Task: estimate the HISS result for Al2Ta (Pnma, no. 62).
Answer: density of states within about 0.4 eV of the Fermi energy 0.301 states/eV per atom

Task: estimate the r2SCAN result for SrRh6Ge3Si (P-6m2).
Answer: density of states within about 0.4 eV of the Fermi energy 0.383 states/eV per atom

Task: estimate the r2SCAN+SOC result for MoTaTi2C3 (P-1, no. 2).
Answer: density of states within about 0.4 eV of the Fermi energy 0.415 states/eV per atom

Q: What does OFR2 give for Sb substituting for Ti in Ti2AlN (P63/mmc) (1 in 16)?
A: The density of states within about 0.4 eV of the Fermi energy is 0.449 states/eV per atom.

Q: What does r2SCAN+rVV10 give for Pb on the Ga site in GaZr4Ge7 (C2, no. 5) (site fraction 1/4)?
A: The density of states within about 0.4 eV of the Fermi energy is 0.219 states/eV per atom.

Task: estimate the PBEsol result for neutral antisite Hf on the Mo sublattice in MoHf2N3 (P-6m2, no. 187) (48-atom supercell).
Answer: density of states within about 0.4 eV of the Fermi energy 0.483 states/eV per atom

Task: estimate the r2SCAN result for a neutral As monovacancy in Ga2NAs (R3m, no. 160) (28-atom supercell) (remark: doubtful).
Answer: density of states within about 0.4 eV of the Fermi energy 0.095 states/eV per atom

Q: What does HSE06 give for Zn on the Ag site in Sn2Cu2AgNi3 (P-4m2, no. 115) (site fraction 1/4)?
A: The density of states within about 0.4 eV of the Fermi energy is 0.355 states/eV per atom.

Task: estimate the optPBE-vdW result for a neutral Ni-on-Mo antisite (6-fold site) in Mo9NiSi6 (C2) (32-atom cell).
Answer: density of states within about 0.4 eV of the Fermi energy 0.591 states/eV per atom

Task: estimate the PBEsol result for neutral antisite Co on the Sc sublattice in Al3CoSc2 (P63/mmc, no. 194) (36-atom supercell).
Answer: density of states within about 0.4 eV of the Fermi energy 0.731 states/eV per atom, near-E_F spin polarization -0.99 % and maximum local spin moment 1.091 μB

Q: What does BEEF-vdW give for a neutral Pd monovacancy (next to 10 Au and 2 Pd) in Au7Pd3 (C2/m, no. 12) (30-atom supercell)?
A: The density of states within about 0.4 eV of the Fermi energy is 0.359 states/eV per atom.

Q: What does PBEsol give for a neutral Hf vacancy in Hf3PtAl3Ge2 (P31m) (27-atom cell)?
A: The density of states within about 0.4 eV of the Fermi energy is 0.541 states/eV per atom.